Calculated properties

* perovskite CaTcO3, (101) face: r²SCAN (remark: may be polar) γ_surf 1.51 J/m²
* CuCd2AlTe4 (I-42m): AFQMC on cohesion (against r²SCAN+rVV10) auxiliary-field quantum Monte Carlo correction to the cohesive energy -0.14 eV atom⁻¹
* Zn5SeS4 (P3m1), light: 450, lifetime: 1, gap: G0W0, bands: semilocal: AMSET (on r²SCAN's bands) electron mobility (μe) of the cell's absorber 307.6 cm² V⁻¹ s⁻¹, hole mobility in the cell 48.8 cm² V⁻¹ s⁻¹
* V2Ru3In (P4/mmm): PBEsol net magnetic moment μ 0.00 μB/atom
* Sb2Te2S (R-3m): r²SCAN+rVV10 rigidity modulus 20 GPa, elastic modulus (E) 49 GPa
* La5AgS8 (I-4): r²SCAN rigidity modulus 29 GPa, elastic modulus (E) 75 GPa
* Zr8Bi (Cmcm), (331) face: r²SCAN WF 3.81 eV
* ThSiTe (I4/mmm), (001) face: r²SCAN+rVV10 γ_surf 0.38 J/m²